First-principles data

Calculations on an O atom (bonded to 1 Ga and 3 Zn; 3.79 Å from the defect) at an O vacancy (charge +2; the missing O was bonded to 1 Ga and 3 Zn; nearest metals Zn at 2.1 Å, Zn at 2.3 Å, Zn at 2.5 Å, Ga at 3.1 Å and Zn at 3.3 Å) in amorphous Ga-Zn oxide (Ga:Zn = 1:2) with r2SCAN meta-GGA (remark: such values missed their lab check; a learned potential made the glass; includes a lasting rearrangement of the glass) yield a ¹⁷O C_Q of -2.45 MHz and an asymmetry parameter of the nuclear quadrupole interaction of 0.49.
With HSE06 on r2SCAN geometries, we obtain for an O atom (bonded to 1 In, 1 Ga and 1 Zn; 3.28 Å from the defect) at an O vacancy (charge +2; the missing O was bonded to 1 In and 2 Ga; nearest metals Ga at 2.6 Å, In at 2.6 Å, Ga at 2.8 Å, Ga at 3.0 Å and Ga at 3.2 Å) in amorphous In-Ga-Zn oxide (In:Ga:Zn = 1:4:1) (remark: such values missed their lab check; a learned potential made the glass) a ¹⁷O C_Q of 5.91 MHz.
Calculations on an O atom (bonded to 1 In and 2 Zn; to 1 In and 3 Zn without the defect; 3.62 Å from the defect) at an O vacancy (charge +2; the missing O was bonded to 4 Zn; nearest metals Zn at 1.5 Å, Zn at 1.9 Å, Zn at 2.8 Å, Zn at 2.9 Å and Zn at 3.0 Å) in non-crystalline In-Zn oxide of metal composition In:Zn = 1:3 with LAK on r2SCAN geometries (remark: such values missed their lab check; a learned potential made the glass; includes a lasting rearrangement of the glass; the sign means little, as η is near 1) yield a ¹⁷O C_Q of -3.26 MHz.
With LAK on r2SCAN geometries, we obtain for an O atom (bonded to 3 In and 1 Ga at 1.97 to 2.27 Å) in amorphous In-Ga oxide (In:Ga = 1:1) (defect-free, quenched sample 7) (remark: such values missed their lab check; a learned potential made the glass) a ¹⁷O C_Q of 1.12 MHz.
Calculations on an O atom (bonded to 4 Zn; 3.01 Å from the defect) at an O vacancy holding one H (charge +1; as H on metal; the missing O was bonded to 4 Zn; nearest metals Zn at 1.8 Å, Zn at 1.9 Å, Zn at 2.6 Å, Zn at 2.7 Å and Zn at 3.1 Å) in non-crystalline Ga-Zn oxide of metal composition Ga:Zn = 1:5 with HSE06 on r2SCAN geometries (remark: such values missed their lab check; a learned potential made the glass) yield a ¹⁷O C_Q of -1.96 MHz.
With HSE06 on r2SCAN geometries, we obtain for an O atom (bonded to 3 Ga; 3.41 Å from the defect) at an O vacancy (charge +2; the missing O was bonded to 4 Ga; nearest metals Ga at 2.1 Å, Ga at 2.1 Å, Ga at 2.3 Å, Ga at 2.4 Å and Ga at 3.1 Å) in non-crystalline Ga₂O₃ (remark: such values missed their lab check; a learned potential made the glass) a ¹⁷O C_Q of 5.86 MHz.
With LAK on r2SCAN geometries, we obtain for an O atom (bonded to 1 In and 3 Zn; 2.67 Å from the defect) at an O vacancy (charge +2; the missing O was bonded to 2 In and 1 Zn; nearest metals Zn at 2.2 Å, In at 2.3 Å, In at 2.4 Å, Zn at 2.7 Å and In at 3.0 Å) in amorphous indium gallium zinc oxide with an atomic ratio of In:Ga:Zn = 3:1:2 (remark: such values missed their lab check; a learned potential made the glass; includes a lasting rearrangement of the glass) a ¹⁷O C_Q of 2.31 MHz.
With LAK on r2SCAN geometries, we obtain for an O atom (neighbours Ga at 1.80 Å (which has 5 O), In at 2.13 Å (5 O), In at 2.25 Å (4 O); 3.41 Å from the defect) at an O vacancy with one H 3.9 Å away (charge -1; as H on metal; the missing O was bonded to 2 Ga and 1 Zn; the metals nearest to the vacant site are Ga at 1.3 Å, Ga at 2.1 Å, In at 2.1 Å, Ga at 3.3 Å and Ga at 3.4 Å) in amorphous In-Ga-Zn oxide (In:Ga:Zn = 1:2:1) (remark: such values missed their lab check; a learned potential made the glass; metals trap two of the electrons, and in HSE06 such forms are almost never as stable as charge +1) a ¹⁷O C_Q of 3.22 MHz and an asymmetry parameter of the nuclear quadrupole interaction of 0.71.
Calculations on an O atom (bonded to 3 Ga; 2.44 Å from the defect) at interstitial H (charge -1; as a hydroxyl; nearest metals Ga at 2.4 Å, Ga at 2.5 Å, In at 2.6 Å, Ga at 3.0 Å and Ga at 3.1 Å) in non-crystalline In-Ga oxide of metal composition In:Ga = 1:5 with LAK on r2SCAN geometries (remark: such values missed their lab check; a learned potential made the glass; metals trap two of the electrons, and in HSE06 such forms are almost never as stable as charge +1) yield a ¹⁷O C_Q of 5.90 MHz.
With r2SCAN meta-GGA, we obtain for an O atom (bonded to 2 In and 2 Zn; 4.00 Å from the defect) at an O vacancy (charge 0; the missing O was bonded to 1 In and 2 Zn; nearest metals Zn at 1.7 Å, In at 1.8 Å, Zn at 2.4 Å, In at 3.5 Å and In at 3.5 Å) in amorphous In-Zn oxide (In:Zn = 2:1) (remark: such values missed their lab check; a learned potential made the glass; includes a lasting rearrangement of the glass) a ¹⁷O C_Q of -1.92 MHz and an asymmetry parameter of the nuclear quadrupole interaction of 0.61.
Calculations on an O atom (bonded to 2 Ga and 2 Zn at 1.84 to 2.28 Å) in non-crystalline Ga-Zn oxide of metal composition Ga:Zn = 1:1 (quenched, defect-free, sample ID 3) with LAK on r2SCAN geometries (remark: such values missed their lab check; a learned potential made the glass) yield a ¹⁷O C_Q of -2.42 MHz.
Calculations on an O atom (bonded to 1 In, 2 Ga and 1 Zn; 3.77 Å from the defect) at interstitial H (charge -1; as a hydroxyl; nearest metals Zn at 2.6 Å, In at 2.7 Å, Ga at 3.4 Å, Ga at 3.5 Å and Zn at 3.6 Å) in a-InGaZnO₄ (low density, 5.24 g/cc) with r2SCAN meta-GGA (remark: such values missed their lab check; a learned potential made the glass; metals trap two of the electrons, and in HSE06 such forms are almost never as stable as charge +1; includes a lasting rearrangement of the glass) yield a ¹⁷O C_Q of -3.42 MHz and an asymmetry parameter of the nuclear quadrupole interaction of 0.33.
With r2SCAN meta-GGA, we obtain for an O atom (bonded to 1 In and 2 Ga; 3.30 Å from the defect) at interstitial H (charge +1; as a hydroxyl; nearest metals Ga at 2.2 Å, In at 2.6 Å, In at 2.6 Å, In at 2.7 Å and In at 2.7 Å) in non-crystalline In-Ga oxide of metal composition In:Ga = 3:1 (remark: such values missed their lab check; a learned potential made the glass) a ¹⁷O C_Q of 5.43 MHz and an asymmetry parameter of the nuclear quadrupole interaction of 0.67.
Calculations on an O atom (bonded to 4 Zn; 3.27 Å from the defect) at an O vacancy (charge 0; the missing O was bonded to 4 Zn; nearest metals Zn at 1.7 Å, Zn at 1.8 Å, Zn at 1.9 Å, Zn at 2.1 Å and Zn at 3.2 Å) in non-crystalline In-Zn oxide of metal composition In:Zn = 1:5 with r2SCAN meta-GGA (remark: such values missed their lab check; a learned potential made the glass; it may ionize in a larger cell; the sign means little, as η is near 1) yield a ¹⁷O C_Q of -1.89 MHz and an asymmetry parameter of the nuclear quadrupole interaction of 0.96.
Calculations on an O atom (bonded to 2 Ga and 1 Zn; 3.11 Å from the defect) at interstitial H (charge -1; as a hydroxyl; nearest metals Ga at 2.4 Å, Ga at 2.5 Å, Ga at 2.6 Å, Ga at 2.8 Å and Zn at 3.0 Å) in amorphous Ga-Zn oxide (Ga:Zn = 2:1) with LAK on r2SCAN geometries (remark: such values missed their lab check; a learned potential made the glass; metals trap two of the electrons; includes a lasting rearrangement of the glass) yield a ¹⁷O C_Q of 4.89 MHz.
With LAK on r2SCAN geometries, we obtain for an O atom (bonded to 1 In, 2 Ga and 1 Zn at 1.85 to 2.25 Å) in amorphous indium gallium zinc oxide with an atomic ratio of In:Ga:Zn = 3:2:1 (quenched, defect-free, sample ID 4) (remark: such values missed their lab check; a learned potential made the glass) a ¹⁷O C_Q of -2.44 MHz.